Relaxed structures from a DFT study of a Ge dangling bond (backed by three Ge) near the interface of Al2O3 on Ge(001)

They can include metastable forms and reference structures, such as a clean host or a free molecule. Learned potentials proposed many of the starting structures, and made any amorphous part.

A reaction's end (Al52ClGe96H4O90, net moment 1 μB), relaxed in r2SCAN:
243
Lattice="11.3521 0 0 0 11.3521 0 0.9681 0.4424 29.8057" pbc="T T T"
O 8.535 8.758 0.094
Ge 2.071 1.98 0.525
Ge 4.393 4.235 0.498
Ge 5.01 10.592 0.46
Ge 7.492 1.426 0.713
Ge 10.582 4.889 0.739
Ge 1.067 6.549 0.815
Ge 7.456 7.469 0.849
Ge 9.893 9.732 0.877
Ge 3.347 0.343 1.923
Ge 5.977 2.943 1.935
Ge 0.287 3.042 1.919
Ge 3.068 5.747 1.966
Ge 5.823 8.815 2.005
Ge 8.838 5.868 2.115
Ge 0.24 8.483 2.083
Ge 8.772 0.065 2.219
Ge 1.746 10.135 3.24
Ge 4.455 7.262 3.349
Ge 10.279 1.565 3.405
Ge 7.33 4.425 3.391
Ge 4.635 1.611 3.53
Ge 1.744 4.314 3.476
Ge 10.178 7.246 3.635
Ge 7.325 10.012 3.573
Ge 0.35 0.144 4.8
Ge 8.79 2.983 4.801
Ge 5.917 5.864 4.803
Ge 3.069 8.689 4.782
Ge 5.968 0.139 4.948
Ge 3.145 2.958 4.925
Ge 0.297 5.753 4.889
Ge 8.757 8.652 4.999
Ge 1.719 1.527 6.311
Ge 7.407 1.581 6.305
Ge 4.536 4.441 6.28
Ge 10.2 4.365 6.282
Ge 7.322 7.21 6.332
Ge 1.678 7.251 6.26
Ge 4.496 10.052 6.273
Ge 10.235 10.116 6.277
Ge 8.821 0.16 7.723
Ge 0.263 2.951 7.704
Ge 5.951 3.005 7.693
Ge 3.104 5.843 7.694
Ge 8.775 5.783 7.698
Ge 0.253 8.652 7.693
Ge 5.911 8.659 7.718
Ge 3.109 11.449 7.723
Ge 4.548 1.535 9.106
Ge 1.687 4.392 9.117
Ge 7.365 4.398 9.133
Ge 10.176 7.221 9.121
Ge 4.496 7.25 9.134
Ge 1.661 10.056 9.126
Ge 7.359 10.085 9.126
Ge 10.219 1.562 9.163
Ge 3.085 2.906 10.516
Ge 8.756 2.961 10.543
Ge 5.938 5.841 10.515
Ge 11.611 5.812 10.545
Ge 8.744 8.632 10.548
Ge 3.07 8.659 10.541
Ge 5.979 0.172 10.581
Ge 11.623 11.472 10.564
Ge 4.551 4.336 11.845
Ge 10.177 4.362 11.936
Ge 4.483 10.099 11.929
Ge 10.159 10.076 11.946
Ge 1.704 1.488 12.027
Ge 1.647 7.275 11.977
Ge 7.292 7.255 12.004
Ge 7.397 1.591 12.059
Ge 3.118 5.732 13.192
Ge 8.734 5.769 13.329
Ge 11.533 2.871 13.367
Ge 5.929 3.053 13.418
Ge 5.834 8.729 13.404
Ge 11.598 8.76 13.409
Ge 3.171 11.448 13.502
Ge 8.81 11.459 13.46
Ge 1.675 4.347 14.582
Ge 4.422 7.13 14.677
Ge 10.093 7.287 14.657
Ge 4.668 1.536 14.917
Ge 7.453 4.35 14.9
Ge 7.195 10.22 14.869
Ge 10.289 1.444 14.997
Ge 1.698 10.084 15.007
Ge 11.549 5.786 15.834
Ge 2.942 2.833 16.024
Ge 8.533 8.621 16.025
Ge 6.23 6.131 16.063
Ge 2.678 8.106 16.126
Ge 8.423 2.447 16.188
Ge 6.503 0.787 16.405
Ge 0.652 0.377 16.586
O 7.32 7.433 16.743
O 1.258 6.968 16.787
H 10.855 5.004 16.96
Cl 3.716 10.921 17.031
O 1.643 1.966 17.055
O 9.191 9.514 17.355
O 3.356 3.696 17.538
O 6.085 3.286 17.555
O 3.603 8.013 17.562
O 5.711 5.971 17.772
O 8.794 2.653 17.937
O 11.675 11.023 18.122
O 6.42 0.805 18.248
Al 4.932 4.386 18.204
O 6.208 9.408 18.274
Al 1.78 3.211 18.571
Al 1.036 6.778 18.606
Al 6.55 7.592 18.596
Al 4.45 9.121 18.58
Al 7.101 2.508 18.78
O 1.721 5.137 18.848
O 11.402 3.11 19.017
Al 8.734 9.372 19.029
O 1.397 8.359 19.153
O 10.786 6.225 19.362
O 8.176 7.687 19.352
Al 11.836 9.8 19.409
H 4.604 1.947 19.526
Al 9.883 2.218 19.566
Al 6.163 10.886 19.579
O 5.079 7.782 19.664
O 4.402 4.732 19.808
O 4.351 10.439 19.788
O 10.26 9.097 19.892
O 7.874 10.53 19.964
O 8.156 1.775 20.062
O 6.807 3.722 20.099
Al 11.144 4.582 20.097
O 2.498 3.018 20.208
Al 2.718 4.919 20.358
Al 9.838 7.395 20.387
O 10.297 0.744 20.558
O 9.68 3.753 20.656
O 1.397 10.715 20.716
O 2.966 6.554 21.118
Al 3.145 10.529 21.066
Al 5.588 4.418 21.152
Al 8.196 0.372 21.296
Al 8.113 3.221 21.332
O 1.054 4.932 21.316
Al 4.543 7.517 21.311
O 6.243 0.389 21.373
Al 11.607 0.452 21.639
O 5.585 6.09 21.711
O 8.786 6.925 21.811
O 11.186 7.341 21.794
Al 2.711 2.392 21.88
O 3.478 0.699 21.96
Al 1.416 6.563 21.988
O 3.549 9.024 21.977
O 4.529 3.312 22.051
O 6.301 8.373 22.17
O 0.974 1.891 22.331
Al 7.084 6.787 22.304
O 8.471 1.78 22.43
O 7.296 4.38 22.432
Al 5.103 0.699 22.73
O 8.363 10.396 22.703
Al 10.006 7.093 23.098
O 11.254 10.887 23.141
Al 6.818 9.637 23.238
O 2.58 3.235 23.526
O 1.781 6.623 23.64
O 5.26 10.469 23.595
Al 3.935 9.177 23.708
Al 4.308 3.452 23.815
Al 9.72 10.291 23.919
Al 0.884 2.685 24.043
O 7.425 6.449 24.019
Al 8.807 1.879 24.12
O 4.942 1.804 24.158
Al 7.123 4.593 24.179
O 9.945 8.493 24.176
O 10.262 2.886 24.346
O 10.375 5.802 24.277
O 4.484 7.718 24.416
O 5.287 4.803 24.53
Al 1.062 10.912 24.53
O 7.38 2.783 24.636
O 2.649 10.064 24.608
Al 12.123 5.909 24.76
O 7.12 9.076 24.945
O 9.046 11.643 24.932
O 1.292 1.229 25.058
O 0.82 4.213 25.195
Al 9.944 4.36 25.39
Al 4.888 6.389 25.426
Al 7.663 7.426 25.456
O 11.275 10.05 25.585
O 8.171 4.717 25.744
Al 5.214 1.454 25.923
Al 10.727 8.28 25.952
O 6.607 11.715 26.143
O 12.018 6.992 26.154
O 3.745 0.598 26.369
Al 7.308 3.236 26.391
Al 6.454 9.98 26.373
Al 3.261 10.156 26.356
O 6.328 6.871 26.511
O 9.072 7.648 26.46
O 2.757 3.107 26.635
Al 2.148 1.441 26.733
O 3.758 5.898 26.703
Al 8.425 11.714 26.69
O 5.624 2.964 26.761
Al 0.919 3.817 26.975
O 2.771 8.519 26.968
O 4.886 9.633 27.003
O 8.467 2.143 27.054
O 10.451 4.001 27.055
O 1.743 10.979 27.24
Al 2.147 6.842 27.27
O 7.961 9.999 27.365
Al 11.308 10.584 27.421
O 11.974 2.152 27.533
O 10.027 11.753 27.514
Al 3.475 4.351 27.587
O 10.741 8.93 27.674
Al 10.158 2.257 27.796
O 1.779 5.088 27.862
Al 9.015 8.691 27.989
Al 6.391 6.826 28.312
Al 3.871 8.624 28.455
O 6.26 5.187 28.905
O 7.994 7.485 28.922
H 5.534 10.552 28.911
O 2.675 1.359 28.997
O 2.532 7.336 28.978
Al 2.152 11.055 29.013
O 5.233 7.787 29.093
H 10.968 5.062 29.171
O 11.779 10.83 29.312
O 3.961 3.788 29.362
O 9.68 2.551 29.491
O 3.287 9.915 29.499
O 7.32 0.751 29.715

A reaction's end (Al52ClGe96H4O90, net moment 1 μB), relaxed in r2SCAN:
243
Lattice="11.3521 0 0 0 11.3521 0 0.9681 0.4424 29.8057" pbc="T T T"
O 8.558 8.762 0.075
Ge 5.003 10.632 0.429
Ge 2.063 1.993 0.516
Ge 4.39 4.244 0.507
Ge 7.502 1.449 0.678
Ge 10.57 4.924 0.708
Ge 1.065 6.57 0.79
Ge 7.461 7.495 0.845
Ge 9.904 9.751 0.863
Ge 3.343 0.373 1.914
Ge 5.981 2.96 1.923
Ge 0.268 3.073 1.888
Ge 3.054 5.771 1.955
Ge 5.81 8.85 1.969
Ge 8.835 5.896 2.104
Ge 0.241 8.504 2.069
Ge 8.764 0.088 2.191
Ge 1.729 10.175 3.221
Ge 4.434 7.307 3.32
Ge 10.252 1.608 3.374
Ge 7.313 4.463 3.372
Ge 4.623 1.648 3.518
Ge 1.715 4.348 3.458
Ge 7.301 10.051 3.546
Ge 10.165 7.282 3.621
Ge 0.32 0.193 4.768
Ge 8.767 3.024 4.781
Ge 5.893 5.911 4.773
Ge 3.049 8.735 4.76
Ge 5.948 0.177 4.933
Ge 3.121 2.998 4.904
Ge 0.275 5.792 4.878
Ge 8.735 8.695 4.973
Ge 4.503 4.498 6.248
Ge 1.649 7.306 6.238
Ge 10.201 10.177 6.247
Ge 1.678 1.576 6.282
Ge 7.375 1.633 6.284
Ge 10.164 4.413 6.264
Ge 7.288 7.262 6.302
Ge 4.46 10.105 6.257
Ge 3.061 0.154 7.7
Ge 8.78 0.213 7.702
Ge 11.583 3.007 7.682
Ge 5.913 3.063 7.663
Ge 8.735 5.837 7.674
Ge 3.075 5.9 7.669
Ge 5.873 8.707 7.692
Ge 11.572 8.719 7.662
Ge 4.482 1.617 9.067
Ge 10.177 1.622 9.134
Ge 1.648 4.463 9.088
Ge 7.31 4.465 9.11
Ge 4.456 7.309 9.116
Ge 10.13 7.299 9.074
Ge 1.62 10.115 9.116
Ge 7.3 10.146 9.097
Ge 5.88 0.229 10.527
Ge 11.58 0.196 10.546
Ge 3.05 3.001 10.504
Ge 8.708 3.029 10.509
Ge 5.887 5.906 10.514
Ge 11.574 5.907 10.495
Ge 3.028 8.708 10.534
Ge 8.69 8.694 10.51
Ge 4.482 4.444 11.877
Ge 10.122 4.48 11.86
Ge 10.096 10.14 11.896
Ge 4.404 10.173 11.927
Ge 1.668 1.582 11.996
Ge 7.284 1.662 11.964
Ge 1.599 7.333 11.977
Ge 7.234 7.338 11.99
Ge 11.488 3.013 13.283
Ge 3.054 5.826 13.286
Ge 8.692 5.848 13.301
Ge 8.692 11.539 13.34
Ge 5.88 3.115 13.391
Ge 5.777 8.819 13.404
Ge 11.547 8.842 13.373
Ge 3.041 11.479 13.51
Ge 10.066 7.36 14.623
Ge 10.201 1.519 14.739
Ge 1.594 4.402 14.657
Ge 4.345 7.3 14.748
Ge 4.618 1.565 14.854
Ge 7.436 4.397 14.857
Ge 7.168 10.295 14.85
Ge 1.39 10.294 15.041
Ge 11.46 5.879 15.896
Ge 2.889 2.796 16.02
Ge 6.217 6.219 15.999
Ge 8.534 8.703 16
Ge 8.428 2.462 16.166
Ge 2.522 8.307 16.216
Ge 6.468 0.855 16.379
O 7.359 7.46 16.72
O 1.102 7.09 16.902
Cl 3.86 10.813 16.86
H 10.704 5.093 16.972
Ge 11.686 0.489 17.071
O 1.725 1.932 17.185
O 9.202 9.59 17.346
O 3.439 3.685 17.471
O 6.209 3.296 17.624
O 5.699 6.005 17.71
O 3.221 8.156 17.802
O 8.856 2.615 17.914
Al 4.979 4.381 18.118
H 2.078 10.387 18.055
O 6.177 9.349 18.248
O 6.415 0.797 18.251
O 1.121 10.35 18.25
Al 1.86 3.241 18.575
Al 6.614 7.56 18.573
Al 1.082 6.684 18.677
Al 4.463 8.995 18.659
Al 7.204 2.433 18.814
O 1.879 5.128 18.805
O 11.464 3.197 18.951
Al 8.801 9.371 19.022
O 10.772 6.16 19.32
O 8.236 7.68 19.315
Al 10.002 2.188 19.491
Al 6.157 10.833 19.496
O 4.461 4.637 19.739
O 5.154 7.69 19.682
O 1.468 7.915 19.85
O 10.327 9.045 19.847
Al 0.674 9.471 19.78
O 4.345 10.392 19.766
O 7.849 10.454 19.976
O 8.313 1.647 20.056
Al 11.164 4.569 20.105
O 10.703 0.742 20.247
O 2.539 3.016 20.235
O 6.885 3.542 20.209
Al 2.788 4.903 20.38
Al 9.845 7.334 20.367
O 9.765 3.666 20.659
O 1.491 10.546 20.947
Al 5.577 4.294 21.061
O 1.093 5.054 21.229
Al 3.254 10.462 21.152
O 6.207 0.386 21.346
O 3.182 6.407 21.262
Al 8.038 11.656 21.336
Al 8.237 3.157 21.384
Al 4.702 7.405 21.376
Al 11.685 0.449 21.618
O 5.724 5.919 21.654
O 11.14 7.396 21.749
Al 1.477 6.776 21.766
O 8.819 6.873 21.791
Al 2.774 2.362 21.886
O 3.524 0.663 21.983
O 3.639 8.933 21.984
O 4.609 3.218 22.055
O 6.323 8.189 22.207
O 1.034 1.879 22.339
Al 7.182 6.579 22.323
O 8.55 1.67 22.432
O 7.597 4.399 22.502
O 8.305 10.327 22.698
Al 5.131 0.651 22.768
Al 10.044 7.085 23.079
O 11.22 10.914 23.124
Al 6.808 9.487 23.261
O 2.65 3.223 23.517
O 1.671 6.816 23.49
O 5.282 10.385 23.572
Al 3.927 9.09 23.728
Al 4.379 3.409 23.818
Al 9.702 10.262 23.887
Al 0.944 2.677 24.035
Al 8.87 1.839 24.134
O 7.461 6.41 24.063
O 4.991 1.756 24.181
Al 7.217 4.546 24.204
O 10.406 5.79 24.248
O 9.946 8.481 24.168
O 10.319 2.861 24.337
O 4.508 7.646 24.43
O 5.364 4.752 24.525
Al 1.071 10.898 24.504
O 7.43 2.73 24.635
Al 0.829 5.941 24.643
O 2.67 10.047 24.589
O 9.071 11.596 24.93
O 1.337 1.211 25.041
O 7.14 9.019 24.972
O 0.886 4.241 25.136
Al 10.006 4.358 25.36
Al 4.959 6.333 25.437
Al 7.716 7.383 25.484
O 11.326 10.019 25.577
O 8.23 4.669 25.759
Al 5.263 1.421 25.948
Al 10.779 8.255 25.934
O 12.076 6.97 26.095
O 6.648 11.677 26.156
Al 3.285 10.146 26.346
O 3.782 0.58 26.372
Al 7.363 3.193 26.393
Al 6.491 9.944 26.39
O 6.377 6.829 26.531
O 9.133 7.611 26.468
O 2.8 3.1 26.614
Al 2.187 1.43 26.723
O 3.801 5.873 26.697
Al 8.471 11.675 26.694
O 5.684 2.928 26.773
Al 0.963 3.819 26.928
O 2.799 8.506 26.947
O 8.524 2.104 27.041
O 10.505 3.989 27.018
O 4.911 9.613 26.995
Al 2.177 6.828 27.239
O 1.78 10.969 27.235
O 8.009 9.964 27.366
Al 11.355 10.553 27.408
O 12.019 2.151 27.503
O 10.08 11.727 27.502
Al 3.491 4.343 27.591
O 10.799 8.897 27.667
Al 10.21 2.241 27.775
O 1.804 5.08 27.843
Al 9.072 8.661 27.99
Al 6.42 6.814 28.328
Al 3.895 8.611 28.442
O 6.276 5.181 28.924
O 8.025 7.473 28.923
H 5.517 10.608 28.877
O 2.701 1.357 28.989
O 2.556 7.325 28.953
Al 2.183 11.05 29.009
H 10.96 5.106 29.135
O 5.262 7.789 29.091
O 11.81 10.826 29.303
O 3.968 3.792 29.358
O 9.707 2.556 29.463
O 3.312 9.901 29.487
O 7.318 0.786 29.679

A reaction's end (Al52ClGe96H4O90, net moment 1 μB), relaxed in r2SCAN:
243
Lattice="11.3521 0 0 0 11.3521 0 0.9681 0.4424 29.8057" pbc="T T T"
O 8.548 8.764 0.093
Ge 5.024 10.604 0.436
Ge 2.085 1.985 0.511
Ge 4.409 4.239 0.494
Ge 7.506 1.431 0.7
Ge 10.59 4.898 0.713
Ge 1.077 6.551 0.807
Ge 7.469 7.474 0.851
Ge 9.908 9.737 0.875
Ge 3.361 0.35 1.905
Ge 5.989 2.945 1.921
Ge 0.291 3.047 1.89
Ge 3.076 5.749 1.953
Ge 5.827 8.824 1.983
Ge 8.852 5.87 2.1
Ge 0.251 8.483 2.071
Ge 8.777 0.068 2.205
Ge 1.756 10.14 3.208
Ge 4.458 7.272 3.323
Ge 10.284 1.573 3.376
Ge 7.339 4.43 3.366
Ge 4.643 1.618 3.514
Ge 1.746 4.317 3.454
Ge 10.186 7.249 3.621
Ge 7.326 10.018 3.555
Ge 0.356 0.145 4.756
Ge 8.795 2.989 4.771
Ge 5.921 5.871 4.767
Ge 3.072 8.699 4.752
Ge 5.973 0.146 4.93
Ge 3.148 2.965 4.902
Ge 0.304 5.757 4.871
Ge 8.761 8.658 4.977
Ge 4.543 4.456 6.247
Ge 1.684 7.266 6.23
Ge 4.491 10.06 6.244
Ge 10.244 10.129 6.24
Ge 1.718 1.52 6.264
Ge 7.414 1.593 6.277
Ge 10.199 4.367 6.252
Ge 7.317 7.215 6.295
Ge 0.262 2.935 7.65
Ge 8.832 0.171 7.687
Ge 5.955 3.018 7.66
Ge 8.766 5.787 7.658
Ge 3.115 5.864 7.659
Ge 0.256 8.666 7.66
Ge 5.904 8.661 7.678
Ge 3.103 11.459 7.688
Ge 1.697 4.377 9.028
Ge 4.546 1.546 9.059
Ge 10.222 1.572 9.136
Ge 7.361 4.412 9.106
Ge 10.17 7.226 9.063
Ge 4.498 7.267 9.118
Ge 1.664 10.067 9.099
Ge 7.358 10.089 9.06
Ge 11.606 5.77 10.43
Ge 5.983 0.176 10.509
Ge 3.104 2.943 10.461
Ge 8.753 2.976 10.516
Ge 5.939 5.855 10.502
Ge 8.724 8.633 10.483
Ge 3.074 8.684 10.528
Ge 11.632 11.49 10.54
Ge 4.548 4.361 11.843
Ge 1.614 7.214 11.848
Ge 10.175 4.396 11.887
Ge 10.096 10.107 11.867
Ge 4.499 10.152 11.905
Ge 1.698 1.575 11.967
Ge 7.359 1.609 11.997
Ge 7.289 7.279 11.986
Ge 3.096 5.759 13.177
Ge 11.479 8.637 13.203
Ge 11.513 2.906 13.335
Ge 8.74 5.782 13.304
Ge 3.204 0.249 13.429
Ge 5.946 3.073 13.412
Ge 5.825 8.745 13.407
Ge 8.773 11.5 13.394
H 2.952 8.755 13.588
Ge 1.968 9.68 14.408
Ge 1.663 4.371 14.576
Ge 4.471 7.087 14.696
Ge 10.083 7.294 14.653
Ge 7.198 10.25 14.845
Ge 10.379 1.331 14.894
Ge 7.54 4.313 14.892
Ge 4.669 1.607 14.955
Ge 11.545 5.81 15.846
Ge 8.559 8.676 16.011
Ge 2.966 2.94 16.07
Ge 6.326 6.114 16.066
Ge 8.552 2.372 16.179
Ge 2.686 8.036 16.154
Ge 6.538 0.818 16.41
O 7.37 7.465 16.73
Ge 1.117 0.267 16.753
O 1.24 6.979 16.849
H 10.828 5.024 16.954
Cl 3.517 11.103 17.057
O 1.7 2.122 17.16
O 9.217 9.543 17.359
O 3.438 3.834 17.536
O 6.154 3.328 17.573
O 3.54 8.148 17.618
O 5.774 6.02 17.78
O 8.864 2.626 17.934
Al 5.005 4.435 18.223
O 11.867 10.957 18.233
O 6.407 0.836 18.263
O 6.182 9.417 18.274
Al 1.823 3.275 18.62
Al 6.598 7.607 18.59
Al 1.04 6.759 18.665
Al 4.477 9.072 18.698
Al 7.164 2.519 18.777
O 1.775 5.157 18.895
Al 8.797 9.385 19.036
O 11.448 3.131 19.094
O 1.443 8.282 19.32
O 10.793 6.201 19.398
O 8.214 7.707 19.355
Al 11.913 9.75 19.517
Al 9.937 2.218 19.597
Al 6.187 10.906 19.576
O 5.137 7.755 19.712
O 4.467 4.752 19.833
O 4.361 10.457 19.795
O 10.3 9.092 19.919
O 7.899 10.531 19.952
O 8.206 1.77 20.064
O 6.842 3.698 20.121
O 2.568 3.048 20.238
Al 11.166 4.58 20.172
Al 2.782 4.936 20.402
Al 9.866 7.394 20.409
O 10.336 0.736 20.585
O 9.707 3.744 20.708
O 1.439 10.689 20.817
Al 3.189 10.538 21.113
Al 5.638 4.413 21.177
O 3.037 6.547 21.189
Al 8.231 0.363 21.297
O 6.273 0.393 21.366
Al 8.14 3.204 21.355
O 1.096 4.955 21.355
Al 4.606 7.511 21.375
Al 11.643 0.459 21.675
O 5.634 6.075 21.755
O 8.82 6.925 21.826
O 11.215 7.349 21.814
Al 2.759 2.403 21.898
O 3.526 0.714 21.979
Al 1.458 6.592 22.009
O 3.605 9.03 21.999
O 4.584 3.302 22.074
O 6.334 8.364 22.189
O 1.017 1.903 22.347
Al 7.128 6.781 22.328
O 8.485 1.762 22.446
O 7.338 4.372 22.452
Al 5.152 0.714 22.742
O 8.394 10.388 22.706
Al 10.039 7.097 23.117
O 11.274 10.905 23.173
Al 6.853 9.635 23.251
O 2.625 3.245 23.543
O 5.303 10.478 23.605
O 1.796 6.667 23.669
Al 3.972 9.188 23.731
Al 4.352 3.452 23.836
Al 9.745 10.292 23.936
O 7.471 6.448 24.037
Al 8.835 1.876 24.135
Al 0.926 2.691 24.058
O 4.982 1.804 24.18
Al 7.16 4.593 24.196
O 9.971 8.496 24.193
O 10.402 5.802 24.29
O 10.291 2.885 24.356
O 4.524 7.72 24.415
O 5.326 4.806 24.547
O 2.682 10.075 24.619
Al 1.09 10.92 24.554
O 7.412 2.784 24.653
Al 12.149 5.916 24.773
O 9.066 11.64 24.947
O 7.155 9.078 24.957
O 1.327 1.237 25.076
O 0.853 4.219 25.2
Al 9.972 4.36 25.399
Al 4.921 6.394 25.433
Al 7.699 7.429 25.471
O 11.304 10.051 25.602
O 8.201 4.719 25.762
Al 5.245 1.455 25.943
Al 10.758 8.283 25.969
O 12.04 6.991 26.173
O 6.635 11.717 26.163
O 3.777 0.6 26.388
Al 7.337 3.239 26.408
Al 6.486 9.981 26.384
Al 3.29 10.162 26.368
O 6.358 6.877 26.517
O 9.105 7.65 26.476
O 2.787 3.111 26.64
O 3.786 5.904 26.704
Al 8.452 11.717 26.708
Al 2.182 1.446 26.759
O 5.652 2.968 26.777
Al 0.951 3.82 26.981
O 2.8 8.521 26.966
O 4.915 9.63 27.004
O 8.496 2.146 27.068
O 10.483 4.005 27.061
O 1.769 10.979 27.247
Al 2.174 6.845 27.273
O 7.991 10 27.376
Al 11.335 10.587 27.433
O 12.004 2.159 27.548
O 10.056 11.758 27.525
Al 3.506 4.356 27.588
O 10.771 8.932 27.69
Al 10.189 2.263 27.805
O 1.811 5.091 27.867
Al 9.044 8.693 28.003
Al 6.416 6.828 28.316
Al 3.896 8.623 28.458
O 6.275 5.188 28.899
O 8.017 7.483 28.924
H 5.545 10.571 28.886
O 2.708 1.358 28.98
O 2.557 7.342 28.976
Al 2.179 11.054 29.019
H 10.974 5.083 29.144
O 5.26 7.791 29.099
O 11.806 10.84 29.32
O 3.983 3.789 29.357
O 9.704 2.564 29.497
O 3.315 9.915 29.5
O 7.336 0.762 29.689
